First-principles data

When Al6As3SbP2 [Cm, monoclinic] is calculated with MACE-MPA-0+D3(BJ) (machine-learned potential), the bulk modulus K is 88 GPa. When Co3Ru [Pm-3m, cubic] is calculated with PET-OMat-S (machine-learned potential), the bulk modulus K is 112 GPa. When delafossite silver indium oxide [R-3m, rhombohedral] is calculated with MACE-MPA-0 (machine-learned potential), the bulk modulus K is 96 GPa. We ran DFT-PBEsol on ordered GaAs0.25P0.75 [P-43m, cubic] and found that its bulk modulus K is 81 GPa.